According to r2SCAN, RbWOBr4 (space group C2/m, no. 12) has a net spin moment of 0.00 μB/atom.
At the r2SCAN level, strontium rhodium oxide (SrRhO3) (space group I4/mcm, no. 140) shows an average volume per atom of 12.1 Å3/atom.
According to the study of doping limits (r2SCAN, against HSE06's band edges), SrCuSF (space group P4/nmm, no. 129) has an n-type doping limit (E_CBM − EF) of 1.86 eV and a p-type Fermi-level pinning energy above the valence-band maximum of -0.63 eV.
At the r2SCAN+rVV10 level, Tb32CdPo31 (space group Pm-3m, no. 221) shows an average volume per atom of 31.3 Å3/atom.
At the LDA level, a (11-20)-oriented surface of intermetallic SrPd5 (space group P6/mmm, no. 191) shows a work function of 4.43 eV.
At the r2SCAN level, CuGeAsSe (space group Pmn21) shows a ρ of 5.54 g/cm^3, a signed distance to the hull of all other phases (positive above) of -12 meV/atom and a cohesive energy per atom of 3.49 eV atom⁻¹.
According to HSE06, barium neodymium selenide (BaNd4Se6) (space group Cmcm, no. 63) (remark: 4f levels left out) has a theoretical band-gap energy of 0.00 eV.
Experiment gives BeO (P63mc) an electron affinity of 1.5 eV. According to HSE06, as a correction to r2SCAN+rVV10, a (100)-oriented surface of β-beryllium oxide (atoms: as cut) has a HSE06 ionization potential of 7.00 eV and a depth of the HSE06 conduction band minimum below the vacuum level of -2.13 eV.
At the r2SCAN level, EuTiAs2 (space group R-3m) shows an equilibrium crystal shape (ECS) elongation of 1.04, a flatness of the Wulff construction of 1, a dominant facet family's share of the equilibrium crystal shape (ECS) area of 100 %, an average surface energy γ_avg of the Wulff particle of 0.603 J/m2, an E_f of a 5 nm nanoparticle of -1.112 eV atom⁻¹ and an equilibrium morphology sphericity of 0.81.
According to r2SCAN, a neutral nitrogen-site vacancy in uranium hafnium nitride (UHf2N4) (space group Cmcm, no. 63) (N-rich conditions) has an E_f of 3.60 eV.
According to r2SCAN+rVV10, Pr4C2Br5 (space group C2/m, no. 12) has a modulus of elasticity in shear of 15 GPa and an elastic modulus of 40 GPa.
According to HSE06, tin selenide (Sn5Se7) (space group C2/m, no. 12) has a theoretical band-gap energy of 0.00 eV.